Computed values

r2SCAN+rVV10 run on H-adsorbed Al(100) (θ = 6.3 H/nm², initially adsorbate-free surface), reaction 1/2 H2(g) → H(surface), simulation cell with a 1.27 nm² cross-section parallel to the surface (remark: this method missed its lab check) finished: integral reaction energy at this coverage, averaged from zero coverage = -0.04 eV, average ΔE of reaction over the coverage range from 3.1 per nm² to the present coverage = -0.05 eV
HSE06//r2SCAN+rVV10 run on rearranged form of bare monoclinic HfO2(001), after replacing 0.9 O per nm² by 2 F each, reaction O(surface) + 2 HF(g) → 2 F(surface) + H2O(g), 1.05 nm² cell (remark: not checked against measurements; a rebuilt layer, which a real surface needn't reach) finished: integral reaction energy at this coverage, averaged from zero coverage = -2.77 eV
rev-vdW-DF2//r2SCAN+rVV10 run on Si(110):H with one H on every top-layer Si atom, after uptake of 2.4 HCl per nm², reaction HCl(g) → HCl(surface, split or whole), simulation cell with a 1.25 nm² cross-section parallel to the surface (remark: r2SCAN+rVV10 missed its lab check on metals; a rebuilt layer, which a real surface needn't reach) finished: integral reaction energy at this coverage, averaged from zero coverage = -0.65 eV, average ΔE of reaction over the coverage range from 1.6 per nm² to the present coverage = -0.70 eV
rev-vdW-DF2//r2SCAN+rVV10 run on Cl-adsorbed Cu(111) (θ = 4.6 Cl/nm², initially adsorbate-free surface), reaction 1/2 Cl2(g) → Cl(surface), simulation cell with a 0.66 nm² cross-section parallel to the surface (remark: r2SCAN+rVV10 missed its lab check) finished: integral reaction energy at this coverage, averaged from zero coverage = -1.95 eV, average ΔE of reaction over the coverage range from 1.5 per nm² to the present coverage = -1.97 eV